Calculations on the reaction [C2H5S]* + Ru(EtCp)2 → EtCp* + [C2H5S]Ru(EtCp) (Ru(EtCp)2 = bis(ethylcyclopentadienyl)ruthenium) at a full inhibitor layer of diethyl disulfide (bound by Et2S2 → 2 C2H5S*; 2.8 per nm²), less one molecule per cell, on TiN (100), bare (surface cell area 1.78 nm², p = 10 Pa) with transition-state theory on r²SCAN+rVV10 (remark: not checked against measurements; from a constrained structure, not a true saddle; the constraint may raise the top; with estimated vibrations) yield a base-10 logarithm of the Arrhenius A factor for reaction from the adsorbed precursor state in s⁻¹ at 250 °C of 13.5 and a log10 of the surface reaction rate constant relative to the adsorbed state, k in s⁻¹, T = 250 °C of -11.0.
With transition-state theory on r²SCAN+rVV10, we obtain for the reaction [C4H9S]* + Hf(NMe2)4 → NMe2* + [C4H9S]Hf(NMe2)3 (Hf(NMe2)4 = tetrakis(dimethylamido)hafnium) at a full inhibitor layer of butanethiol (bound by BuSH → C4H9S* + ½ H2; 6.1 per nm²) on bare W(110) surface (surface cell area 1.48 nm², p = 10 Pa) (remark: not checked against measurements; an inhibitor lifts off the surface, over an unknown barrier; from a constrained structure, not a true saddle; with estimated vibrations) a base-10 logarithm of the Arrhenius A factor for reaction from the adsorbed precursor state in s⁻¹ at 250 °C of 8.5 and a log10 of the surface reaction rate constant relative to the adsorbed state, k in s⁻¹, T = 250 °C of -70.7.
Calculations on the reaction Ru(EtCp)2 → Ru(EtCp)* + EtCp* (Ru(EtCp)2 = bis(ethylcyclopentadienyl)ruthenium) on bare Ru(10-10) surface (surface cell area 0.92 nm², p = 10 Pa) with transition-state theory on r²SCAN+rVV10 (remark: this method missed its lab check on sticking probabilities; a higher saddle may lie on the way; crowded by its periodic images; its electronic state is in doubt; r2SCAN+rVV10's magnetism here may be an artefact; the adsorbed molecule has a nearly broken bond; the saddle may be that of another motion; with estimated vibrations) yield a base-10 logarithm of the Arrhenius A factor for reaction from the adsorbed precursor state in s⁻¹ at 250 °C of 13.2 and a log10 of the surface reaction rate constant relative to the adsorbed state, k in s⁻¹, T = 250 °C of 6.3.
With transition-state theory on r²SCAN+rVV10, we obtain for the reaction O-[C3H9Si]* + InCp → O-In* + [C3H9Si]C5H5 (InCp = (cyclopentadienyl)indium) at a full inhibitor layer of (dimethylamino)trimethylsilane (bound by SiMe3(NMe2) + H* → SiC3H9* + C2H7N; 2.5 per nm²), less one molecule per cell, on amorphous HfO2 surface with an OH density of 6.7 nm⁻² (surface cell area 1.19 nm², p = 10 Pa) (remark: not checked against measurements; one patch of a glass that a learned potential made; with estimated vibrations) a base-10 logarithm of the Arrhenius A factor for reaction from the adsorbed precursor state in s⁻¹ at 250 °C of 12.7 and a log10 of the surface reaction rate constant relative to the adsorbed state, k in s⁻¹, T = 250 °C of -12.4.
With transition-state theory on r²SCAN+rVV10, we obtain for the reaction [C6H6N]* + AlCl3 → Cl* + [C6H6N]AlCl2 at a full inhibitor layer of aniline (bound by aniline → C6H6N* + ½ H2; 5.4 per nm²) on bare Cu(111) surface (surface cell area 1.48 nm², p = 10 Pa) (remark: not checked against measurements; a lower path may exist; a surface atom is drawn up, over an unknown barrier; an inhibitor lifts off the surface, over an unknown barrier; from a constrained structure, not a true saddle; includes a rearrangement of the surface; with estimated vibrations) a base-10 logarithm of the Arrhenius A factor for reaction from the adsorbed precursor state in s⁻¹ at 250 °C of 13.1 and a log10 of the surface reaction rate constant relative to the adsorbed state, k in s⁻¹, T = 250 °C of -14.8.